First-principles data

Calculations on an isolated He⁰–Te⁰ atom pair (pair energy minus the sum of the isolated-atom energies, lowest state found) with scalar-relativistic MP2 (remark: not checked against measurements) yield an interatomic potential at 0.35 Å of 624.3 eV, an interatomic potential at 0.4 Å of 444.6 eV, an interatomic potential at 0.45 Å of 326.9 eV, an interatomic potential at 0.5 Å of 247.2 eV, an interatomic potential at 0.6 Å of 149.3 eV and an interatomic potential at 0.7 Å of 92.61 eV.
With r2SCAN, we obtain for a Zn atom (bonded to 4 O; 2.42 Å from the defect) at interstitial H (charge -1; as a hydroxyl; nearest metals Zn at 2.4 Å, Zn at 2.4 Å, Ga at 2.7 Å, In at 3.0 Å and Zn at 3.4 Å) in low-density amorphous InGaZnO<sub>4</sub> (5.24 g/cm³) (remark: not checked against measurements; a learned potential made the glass; metals trap two of the electrons, and in HSE06 such forms are almost never as stable as charge +1; includes a lasting rearrangement of the glass; without the cell's charged background, about 0.2 eV higher per unit of positive charge; with the core hole its sign may differ) an initial-state Zn 1s binding energy relative to the average for zinc in the defect-free film of -0.47 eV and an initial-state Zn 1s core-level binding energy shift relative to the same atom in the defect-free structure of -0.47 eV.
With PBEsol + non-self-consistent spin-orbit coupling on rescaled r²SCAN geometries, we obtain for a substrate-free layer, 0.84 nm thick, parallel to the (10-10) plane of molybdenum monophosphide (MoP) (space group P-6m2, #187) ([0001] transport at 300 K, asymmetrically terminated film of 6 atomic planes, P-terminated top side decorated with ordered Cl adatoms at an areal density of 9.7 nm⁻²) (remark: not checked against measurements; the adsorbed atoms are so close that they probably repel and overlap) a ballistic conductance per unit width at E − E<sub>F</sub> = -0.2 eV of 7.48 G₀/nm, a ballistic conductance per unit width at E − E<sub>F</sub> = -0.1 eV of 8.08 G₀/nm, a ballistic conductance per unit width at E − E<sub>F</sub> = +0.1 eV of 7.12 G₀/nm and a ballistic conductance per unit width at E − E<sub>F</sub> = +0.2 eV of 6.09 G₀/nm.
Calculations on a surface Al atom (bonded to 6 Ru and 2 Al, and to F of the adsorbate; 0.1 Å above the adsorbate-free surface's top heavy atom; one of 2 alike) beside intact adsorbed WF6 on clean RuAl(110) (θ = 1.00 nm⁻²) with PBEsol ΔSCF on r²SCAN+rVV10 geometries (remark: its lab check passed, but had no case like this; partly dissociated, with a bond stretched by over 18%; its calibration, in a metal, may not carry over; at best metastable, as a reacted form is lower) yield an E<sub>B</sub>(Al 2p3/2) (E<sub>F</sub> = 0, calibrated to one experimental line) of 72.44 eV.
With r²SCAN+rVV10, we obtain for Mg-doped, O-deficient tetragonal Hf<sub>0.5</sub>Zr<sub>0.5</sub>O<sub>2</sub> (P42/nmc) with Mg on 3.12% of cation sites and compensating vacancies on 1.56% of O sites (coherent with the (001) plane of the polar phase at -3% biaxial strain, in its own most stable orientation, one SQS supercell (Zr<sub>16</sub>Hf<sub>15</sub>MgO<sub>63</sub>)) a density (ρ) of 8.276 g/cm^3 and an ω<sub>eff</sub> of the polar phonons of 216 1/cm.
Calculations on SiHF adsorbed on Rh(111) with rev-vdW-DF2 (remark: this method missed its lab check) yield a ΔE<sub>f</sub> (vs. HF(g), SiH<sub>4</sub>(g), H<sub>2</sub>(g)) of -2.73 eV.
With r2SCAN, we obtain for O_i in a-In-Ga-O (In:Ga = 3:1) (site that forms a peroxide in charge state 0, with one O bonded to Ga at 2.07 Å and In at 2.25 and 2.61 Å and the other to In at 2.05 and 2.19 Å, E<sub>F</sub> at the CBM, referenced to ½O<sub>2</sub>) (remark: a learned potential made the glass; not checked against measurements, and a related check on crystals missed; one site in one model) a ΔE<sub>f</sub> (charge 0) of 0.91 eV and a ΔE<sub>f</sub> (charge -2) of 0.24 eV.
Calculations on an In atom (bonded to 5 O and 1 H; to 6 O without the defect; 2.03 Å from the defect) at an O vacancy holding two H (charge 0; as two H on metals; the missing O was bonded to 1 In, 1 Ga and 2 Zn; nearest metals Zn at 1.7 Å, Ga at 1.9 Å, Zn at 2.3 Å, In at 2.4 Å and Zn at 3.5 Å) in amorphous phase of In-Ga-Zn-O with 1:3:2 cation stoichiometry with LAK on r²SCAN geometries (remark: such values missed their lab check, which had only other elements; a learned potential made the glass) yield a ¹¹⁵In NQCC (C_Q) of 144 MHz.